Calculations on Zr (space group No. 194) (under [2-1-10] uniaxial tensile stress) with r²SCAN yield a spacing of the Zr-Zr neighbours stretched most by the load at 0% strain in tension of 3.246 Å, a spacing of the Zr-Zr neighbours stretched most by the load at 1% strain in tension of 3.279 Å, a spacing of the Zr-Zr neighbours stretched most by the load at 2.5% strain in tension of 3.327 Å, a spacing of the Zr-Zr neighbours stretched most by the load at 3.8% strain in tension of 3.368 Å, a spacing of the Zr-Zr neighbours stretched most by the load at 4.4% strain in tension of 3.388 Å and a spacing of the Zr-Zr neighbours stretched most by the load at 5% strain in tension of 3.409 Å.